Task: estimate the r2SCAN+rVV10 result for a film of cubic ZnGa2O4(100) on face-centered cubic Pd(100) (remark: this method missed its lab check).
Answer: out-of-plane static dielectric constant of the film 10.5

Task: estimate the r2SCAN+rVV10 result for a film of orthorhombic SrHfO3(010) on face-centered cubic Au(100) (remark: this method missed its lab check).
Answer: out-of-plane static dielectric constant of the film 28.6

Task: estimate the r2SCAN+rVV10 result for a film of tetragonal MgF2(100) on α-W(110) (remark: this method missed its lab check).
Answer: out-of-plane static dielectric constant of the film 5.37

Q: What does r2SCAN+rVV10 give for a film of trigonal GeO2(10-10) on single-layer MoS2 (remark: this method missed its lab check)?
A: The out-of-plane static dielectric constant of the film is 6.47.

Q: What does r2SCAN+rVV10 give for a film of orthorhombic CaZrO3(010) on α-Al(100) (remark: it rests on a soft mode; this method missed its lab check)?
A: The out-of-plane static dielectric constant of the film is 47.2.

Task: estimate the r2SCAN+rVV10 result for a film of hexagonal BeO(10-10) on hexagonal Ru(10-10) (remark: this method missed its lab check).
Answer: out-of-plane static dielectric constant of the film 6.70

Task: estimate the r2SCAN+rVV10 result for a film of monoclinic HfO2(10-1) on cubic Ir(100) (remark: this method missed its lab check).
Answer: out-of-plane static dielectric constant of the film 16.2

Q: What does r2SCAN+rVV10 give for C2/c Nb2O5(100) on P-6m2 WN(0001) (remark: it rests on a soft mode; this method missed its lab check)?
A: The out-of-plane static dielectric constant of the film is 39.8.

Task: estimate the r2SCAN+rVV10 result for a film of orthorhombic LaYO3(100) on cubic Fe(100) (remark: this method missed its lab check).
Answer: out-of-plane static dielectric constant of the film 27.1

Task: estimate the r2SCAN+rVV10 result for a film of polar orthorhombic ZrO2(110) on cubic Fe(110) (remark: this method missed its lab check).
Answer: out-of-plane static dielectric constant of the film 24.5

Q: What does r2SCAN+rVV10 give for a film of C-type Lu2O3(110) on α-Ta(110) (remark: this method missed its lab check)?
A: The out-of-plane static dielectric constant of the film is 12.4.

Task: estimate the r2SCAN+rVV10 result for a film of cubic MgAl2O4(100) on fcc Ni(100) (remark: this method missed its lab check).
Answer: out-of-plane static dielectric constant of the film 7.97

Task: estimate the r2SCAN+rVV10 result for Ia-3 Y2O3(110) on Im-3m W(110) (remark: this method missed its lab check).
Answer: out-of-plane static dielectric constant of the film 12.5

Q: What does r2SCAN+rVV10 give for I-42d SiO2(001) on Fm-3m Ni(100) (remark: this method missed its lab check)?
A: The out-of-plane static dielectric constant of the film is 4.02.

Q: What does r2SCAN+rVV10 give for a film of trigonal Mg(OH)2(0001) on face-centered cubic Rh(111) (remark: this method missed its lab check)?
A: The out-of-plane static dielectric constant of the film is 4.05.

Q: What does r2SCAN+rVV10 give for a film of cubic BN(110) on cubic TiN(100) (remark: carriers leaked into the film; this method missed its lab check)?
A: The out-of-plane static dielectric constant of the film is 7.14.

Task: estimate the r2SCAN+rVV10 result for a film of monoclinic ZrO2(110) on face-centered cubic Ag(100) (remark: this method missed its lab check).
Answer: out-of-plane static dielectric constant of the film 20.9

Task: estimate the r2SCAN+rVV10 result for R-3c Ga2O3(0001) on P63/mmc Ti(0001), which rearranged (remark: this method missed its lab check).
Answer: out-of-plane static dielectric constant of the film 17.8

Task: estimate the r2SCAN+rVV10 result for a film of orthorhombic AlGaN2(010) on cubic TaN(100) (remark: this method missed its lab check).
Answer: out-of-plane static dielectric constant of the film 8.76

Task: estimate the r2SCAN+rVV10 result for a film of cubic CaF2(111) on fcc Ni(111) (remark: this method missed its lab check).
Answer: out-of-plane static dielectric constant of the film 6.91

Task: estimate the r2SCAN+rVV10 result for a film of cubic C(100) on face-centered cubic Rh(100) (remark: this method missed its lab check).
Answer: out-of-plane static dielectric constant of the film 5.88

Task: estimate the r2SCAN+rVV10 result for a film of orthorhombic CaZrO3(100) on cubic FeCo(110) (remark: this method missed its lab check).
Answer: out-of-plane static dielectric constant of the film 27.9

Q: What does r2SCAN+rVV10 give for a film of cubic BaF2(111) on single-layer MoS2 (remark: this method missed its lab check)?
A: The out-of-plane static dielectric constant of the film is 7.40.

Task: estimate the r2SCAN+rVV10 result for a film of cubic BN(110) on cubic RuAl(110) (remark: this method missed its lab check).
Answer: out-of-plane static dielectric constant of the film 7.13